First-principles data

Be8PtV3 (P3m1, #156)
functional: DFT (r2SCAN)
reflectance (450 nm): 54 %
reflectance (550 nm): 53 %
reflectance (633 nm): 53 %
reflectance (650 nm): 54 %

InPd3Sr2 (P63/mmc, #194)
functional: DFT (r2SCAN)
reflectance (450 nm): 52 %
reflectance (550 nm): 47 %
reflectance (633 nm): 55 %
reflectance (650 nm): 57 %

EuGeRu (P4/nmm, #129)
functional: DFT (r2SCAN)
reflectance (450 nm): 43 %
reflectance (550 nm): 41 %
reflectance (633 nm): 47 %
reflectance (650 nm): 48 %

Ga6HfZr (P4/mmm, #123)
functional: DFT (r2SCAN)
reflectance (450 nm): 61 %
reflectance (550 nm): 55 %
reflectance (633 nm): 62 %
reflectance (650 nm): 64 %

AgCu2Pd4 (R-3m, #166)
functional: DFT (r2SCAN)
reflectance (450 nm): 57 %
reflectance (550 nm): 60 %
reflectance (633 nm): 63 %
reflectance (650 nm): 64 %

AgPdY (I4mm, #107)
functional: DFT (r2SCAN)
reflectance (450 nm): 34 %
reflectance (550 nm): 30 %
reflectance (633 nm): 46 %
reflectance (650 nm): 50 %

BiSb5Sc6 (C2/m, #12)
functional: r²SCAN+rVV10
reflectance (450 nm): 45 %
reflectance (550 nm): 44 %
reflectance (633 nm): 45 %
reflectance (650 nm): 45 %

AlNiPt2Zn2Zr3 (Amm2, #38)
functional: DFT (r2SCAN)
reflectance (450 nm): 53 %
reflectance (550 nm): 57 %
reflectance (633 nm): 61 %
reflectance (650 nm): 60 %

CrSb2 (Pnnm)
functional: DFT (r2SCAN)
reflectance (450 nm): 56 %
reflectance (550 nm): 54 %
reflectance (633 nm): 55 %
reflectance (650 nm): 55 %

AgIn2Y2 (C2/m, #12)
functional: DFT (r2SCAN)
reflectance (450 nm): 39 %
reflectance (550 nm): 42 %
reflectance (633 nm): 48 %
reflectance (650 nm): 50 %

Ga4RhZn (I4/mcm, #140)
functional: DFT (r2SCAN)
reflectance (450 nm): 55 %
reflectance (550 nm): 53 %
reflectance (633 nm): 56 %
reflectance (650 nm): 59 %

CNb2Zn (P63/mmc, #194)
functional: DFT (r2SCAN)
reflectance (450 nm): 45 %
reflectance (550 nm): 47 %
reflectance (633 nm): 54 %
reflectance (650 nm): 54 %